First-principles data

## tetragonal In1 O4 V1 (space group I4̄), (123) surface plane
r2SCAN+rVV10 results
surface energy σ: 0.73 J/m2

## cubic Hf2 Os1 Ru1 (space group Fm3̄m), (211) surface plane
r2SCAN results
surface energy σ: 2.91 J/m2

## orthorhombic Ga2 Pd1 Zr1 (space group Pnma), (102) surface plane
r2SCAN results
surface energy σ: 1.68 J/m2

## monoclinic Ga3 La3 Ni2 (space group C2/m), (100) surface plane, no spin
r2SCAN results
surface energy σ: 0.73 J/m2

## Pd2AgAu (space group R3m), (10-17) surface
RPBE results
surface energy σ: 0.86 J/m2

## tetragonal Ta5 W3 (space group P4/mmm), (210) surface plane
r2SCAN+rVV10 results
surface energy σ: 3.58 J/m2

## cubic Gd3 Ni6 Sn2 (space group Im3̄m), (111) surface plane
r2SCAN results
remark: perhaps lowered by a distortion
surface energy σ: 1.27 J/m2

## tetragonal Sb1 Sc1 Zr2 (space group I4̄), (100) surface plane
r2SCAN+rVV10 results
surface energy σ: 1.57 J/m2

## rhombohedral Nb3 W5 (space group R3̄m), (213̄1) surface plane
r2SCAN results
surface energy σ: 3.43 J/m2

## orthorhombic Cu2 Hg1 S2 Sn1 Te2 (space group Fmm2), (113) surface plane
r2SCAN+rVV10 results
surface energy σ: 0.43 J/m2

## orthorhombic In2 O6 W1 (space group P2₁2₁2₁), (010) surface plane
r2SCAN results
surface energy σ: 1.17 J/m2

## Tl7S5 (space group C2/m), (31-1) surface
r2SCAN results
surface energy σ: 0.12 J/m2